Computed values

compound & symmetry & system & theory & result \\
\hline
rocksalt PbS & - & (0 0 1)-oriented surface, film thickness 9.0 Å & PET-OMat-S (machine-learned potential) & surface energy 0.24 J/m2 \\
Al2CO & P-6m2 & (11-20) surface, 6.9 Å film & HSE06@PBE & calculated smallest direct gap 3.509 eV \\
CuSe2 & Pnnm & (010) surface, 15.3 Å film & PBEsol & work function 5.05 eV \\
BiInSe$_3$ & P2$_1$/m & two-dimensional structure, 1L & PBE+D3 & cleavage energy 0.35 J/m2 \\